DFT results

crystal; theory; energy relative to the initial configuration [eV]
Si: the Si(001) surface with 1 Br, 1 Cl, 1 Si and 1 H added, structure 5f4dec; PBEsol; 0.42